First-principles data

Formula & Space group & Functional & Result \\
\hline
La2Rh3ZnSn4 & P-4m2 & DFT (r2SCAN) & size of the Zn NMR quadrupolar coupling C$_{Q}$ 4.52 MHz; highest pure quadrupole resonance frequency of zinc 1.36 MHz \\
MgMnCrS4 & C2/c & DFT (r2SCAN) & size of the Mn NMR quadrupolar coupling C$_{Q}$ 12.1 MHz; highest pure quadrupole resonance frequency of manganese 3.57 MHz; EFG V$_{zz}$ (Cr) 1.14 ×10²¹ V/m²; asymmetry parameter of the electric field gradient at Cr 0.45; size of the Cr NMR quadrupolar coupling C$_{Q}$ 4.13 MHz; highest pure quadrupole resonance frequency of chromium 2.13 MHz \\
lanthanum ruthenium tin boride LaRu$_{2}$Sn$_{2}$B & P4/mmm & DFT (r2SCAN) & size of the Ru NMR quadrupolar coupling C$_{Q}$ 40.0 MHz; highest pure quadrupole resonance frequency of ruthenium 11.9 MHz; EFG V$_{zz}$ (Sn) 8.16 ×10²¹ V/m²; asymmetry parameter of the electric field gradient at Sn 0.00; EFG V$_{zz}$ (B) 1.85 ×10²¹ V/m²; asymmetry parameter of the electric field gradient at B 0.00 \\
Ba2In4GaGe3 & P-4m2 & DFT (r2SCAN) & size of the Ga NMR quadrupolar coupling C$_{Q}$ 26.6 MHz; highest pure quadrupole resonance frequency of gallium 13.3 MHz \\
Fr5HI4 & I4 & r²SCAN+rVV10 & size of the I NMR quadrupolar coupling C$_{Q}$ 32.5 MHz; highest pure quadrupole resonance frequency of iodine 8.91 MHz \\
NaAg$_{2}$AsO$_{4}$ & I$\bar{4}$2m & DFT (r2SCAN) & size of the O NMR quadrupolar coupling C$_{Q}$ 7.68 MHz; highest pure quadrupole resonance frequency of oxygen 2.29 MHz \\
calcium magnesium tin arsenide CaMgSnAs$_{2}$ & Cmc2$_{1}$ & r²SCAN+rVV10 & size of the Mg NMR quadrupolar coupling C$_{Q}$ 1.14 MHz; highest pure quadrupole resonance frequency of magnesium 0.301 MHz; EFG V$_{zz}$ (Sn) -15.1 ×10²¹ V/m²; asymmetry parameter of the electric field gradient at Sn 0.20 \\
RbCaSb & P4/nmm & r²SCAN+rVV10 & size of the Ca NMR quadrupolar coupling C$_{Q}$ 1.51 MHz; highest pure quadrupole resonance frequency of calcium 0.323 MHz; EFG V$_{zz}$ (Sb) 4.03 ×10²¹ V/m²; asymmetry parameter of the electric field gradient at Sb 0.00; size of the Sb NMR quadrupolar coupling C$_{Q}$ 52.9 MHz; highest pure quadrupole resonance frequency of antimony 15.9 MHz \\
C2H8NBr & P21/m & r²SCAN+rVV10 & size of the Br NMR quadrupolar coupling C$_{Q}$ 44.8 MHz; highest pure quadrupole resonance frequency of bromine 23.3 MHz \\
BaGaTeO$_{6}$ & P$\bar{3}$1c & DFT (r2SCAN) & size of the O NMR quadrupolar coupling C$_{Q}$ 5.33 MHz; highest pure quadrupole resonance frequency of oxygen 1.46 MHz \\
Li2LaAlO4 & I-42m & DFT (r2SCAN) & size of the La NMR quadrupolar coupling C$_{Q}$ 6.60 MHz; highest pure quadrupole resonance frequency of lanthanum 1.42 MHz; EFG V$_{zz}$ (Al) 0.29 ×10²¹ V/m²; asymmetry parameter of the electric field gradient at Al 0.00; size of the Al NMR quadrupolar coupling C$_{Q}$ 1.03 MHz; highest pure quadrupole resonance frequency of aluminum 0.310 MHz \\
cesium sodium americium bromide Cs$_{2}$NaAmBr$_{6}$ & Fm$\bar{3}$m & r²SCAN+rVV10 & size of the Na NMR quadrupolar coupling C$_{Q}$ 0.030 MHz; highest pure quadrupole resonance frequency of sodium 0.015 MHz; EFG V$_{zz}$ (Br) 7.09 ×10²¹ V/m²; asymmetry parameter of the electric field gradient at Br 0.20; size of the Br NMR quadrupolar coupling C$_{Q}$ 52.9 MHz; highest pure quadrupole resonance frequency of bromine 26.6 MHz \\
BaSr$_{2}$Zn intermetallic & P4mm & DFT (r2SCAN) & size of the Zn NMR quadrupolar coupling C$_{Q}$ 2.09 MHz; highest pure quadrupole resonance frequency of zinc 0.628 MHz \\
Sr2Rh4Sn3As & P-4m2 & DFT (r2SCAN) & size of the As NMR quadrupolar coupling C$_{Q}$ 67.2 MHz; highest pure quadrupole resonance frequency of arsenic 33.6 MHz \\
calcium gallium germanide CaGa$_{3}$Ge & Cm & DFT (r2SCAN) & size of the Ge NMR quadrupolar coupling C$_{Q}$ 33.9 MHz; highest pure quadrupole resonance frequency of germanium 5.56 MHz \\
RbCuTe & P-6m2 & r²SCAN+rVV10 & size of the Cu NMR quadrupolar coupling C$_{Q}$ 51.7 MHz; highest pure quadrupole resonance frequency of copper 25.8 MHz; EFG V$_{zz}$ (Te) -13.4 ×10²¹ V/m²; asymmetry parameter of the electric field gradient at Te 0.00 \\
Eu(BH$_{4}$)$_{3}$ & Fm$\bar{3}$c & DFT (r2SCAN) & size of the H NMR quadrupolar coupling C$_{Q}$ 0.121 MHz; highest pure quadrupole resonance frequency of hydrogen 0.096 MHz \\
LiBaIn intermetallic & I4/mmm & DFT (r2SCAN) & size of the Ba NMR quadrupolar coupling C$_{Q}$ 22.8 MHz; highest pure quadrupole resonance frequency of barium 11.4 MHz; EFG V$_{zz}$ (In) -3.33 ×10²¹ V/m²; asymmetry parameter of the electric field gradient at In 0.00; size of the In NMR quadrupolar coupling C$_{Q}$ 62.2 MHz; highest pure quadrupole resonance frequency of indium 10.4 MHz \\
manganese titanium sulfide MnTiS$_{4}$ & P2/m & r²SCAN+rVV10 & size of the Ti NMR quadrupolar coupling C$_{Q}$ 8.41 MHz; highest pure quadrupole resonance frequency of titanium 1.78 MHz \\
RbZn$_{4}$As$_{2}$P & P4/mmm & DFT (r2SCAN) & size of the Zn NMR quadrupolar coupling C$_{Q}$ 14.6 MHz; highest pure quadrupole resonance frequency of zinc 4.17 MHz; EFG V$_{zz}$ (As) -0.52 ×10²¹ V/m²; asymmetry parameter of the electric field gradient at As 0.00; size of the As NMR quadrupolar coupling C$_{Q}$ 3.87 MHz; highest pure quadrupole resonance frequency of arsenic 1.94 MHz \\
NbVCo intermetallic & Imma & DFT (r2SCAN) & size of the V NMR quadrupolar coupling C$_{Q}$ 1.00 MHz; highest pure quadrupole resonance frequency of vanadium 0.196 MHz; EFG V$_{zz}$ (Co) -1.48 ×10²¹ V/m²; asymmetry parameter of the electric field gradient at Co 0.60; size of the Co NMR quadrupolar coupling C$_{Q}$ 15.0 MHz; highest pure quadrupole resonance frequency of cobalt 3.10 MHz \\
MgNiCu intermetallic & Imma & DFT (r2SCAN) & size of the Ni NMR quadrupolar coupling C$_{Q}$ 18.6 MHz; highest pure quadrupole resonance frequency of nickel 9.32 MHz; EFG V$_{zz}$ (Cu) -6.35 ×10²¹ V/m²; asymmetry parameter of the electric field gradient at Cu 0.08; size of the Cu NMR quadrupolar coupling C$_{Q}$ 33.8 MHz; highest pure quadrupole resonance frequency of copper 16.9 MHz \\
barium scandium fluoride BaScF$_{5}$ & Immm & DFT (r2SCAN) & size of the Sc NMR quadrupolar coupling C$_{Q}$ 22.6 MHz; highest pure quadrupole resonance frequency of scandium 4.51 MHz \\
TiO(SO4)·H2O & P212121 & DFT (r2SCAN) & size of the S NMR quadrupolar coupling C$_{Q}$ 4.36 MHz; highest pure quadrupole resonance frequency of sulfur 2.28 MHz \\
Mo$_{3}$SCl$_{7}$ & P3m1 & r²SCAN+U+rVV10 & size of the S NMR quadrupolar coupling C$_{Q}$ 6.85 MHz; highest pure quadrupole resonance frequency of sulfur 3.43 MHz \\
BaMg$_{2}$PtZn intermetallic & I4mm & DFT (r2SCAN) & size of the Mg NMR quadrupolar coupling C$_{Q}$ 5.17 MHz; highest pure quadrupole resonance frequency of magnesium 1.47 MHz; EFG V$_{zz}$ (Zn) -6.10 ×10²¹ V/m²; asymmetry parameter of the electric field gradient at Zn 0.00; size of the Zn NMR quadrupolar coupling C$_{Q}$ 18.0 MHz; highest pure quadrupole resonance frequency of zinc 5.40 MHz \\
AlGeBr$_{5}$ & Cc & r²SCAN+rVV10 & size of the Ge NMR quadrupolar coupling C$_{Q}$ 93.9 MHz; highest pure quadrupole resonance frequency of germanium 15.7 MHz \\
C$_{12}$H$_{22}$N$_{2}$O$_{2}$S$_{2}$ & P$\bar{1}$ & r²SCAN+rVV10 & size of the N NMR quadrupolar coupling C$_{Q}$ 4.38 MHz; highest pure quadrupole resonance frequency of nitrogen 3.30 MHz; EFG V$_{zz}$ (S) -26.1 ×10²¹ V/m²; asymmetry parameter of the electric field gradient at S 0.62; size of the S NMR quadrupolar coupling C$_{Q}$ 43.8 MHz; highest pure quadrupole resonance frequency of sulfur 23.3 MHz \\
gallium titanium fluoride Ga$_{2}$TiF$_{6}$ & C2/m & r²SCAN+U+rVV10 & size of the Ti NMR quadrupolar coupling C$_{Q}$ 12.5 MHz; highest pure quadrupole resonance frequency of titanium 2.53 MHz \\
CsRbSiO3 & C2/m & DFT (r2SCAN) & size of the Rb NMR quadrupolar coupling C$_{Q}$ 13.1 MHz; highest pure quadrupole resonance frequency of rubidium 6.96 MHz; EFG V$_{zz}$ (Si) 5.39 ×10²¹ V/m²; asymmetry parameter of the electric field gradient at Si 0.85 \\
rubidium sodium silver chloride RbNaAg$_{2}$Cl$_{4}$ & I222 & r²SCAN+rVV10 & size of the Na NMR quadrupolar coupling C$_{Q}$ 0.662 MHz; highest pure quadrupole resonance frequency of sodium 0.370 MHz; EFG V$_{zz}$ (Ag) -14.5 ×10²¹ V/m²; asymmetry parameter of the electric field gradient at Ag 0.57; EFG V$_{zz}$ (Cl) 10.3 ×10²¹ V/m²; asymmetry parameter of the electric field gradient at Cl 0.15 \\
scandium zirconium nitride Sc$_{2}$ZrN & Immm & DFT (r2SCAN) & size of the Zr NMR quadrupolar coupling C$_{Q}$ 66.5 MHz; highest pure quadrupole resonance frequency of zirconium 19.9 MHz; EFG V$_{zz}$ (N) -1.56 ×10²¹ V/m²; asymmetry parameter of the electric field gradient at N 0.35; size of the N NMR quadrupolar coupling C$_{Q}$ 0.769 MHz; highest pure quadrupole resonance frequency of nitrogen 0.644 MHz \\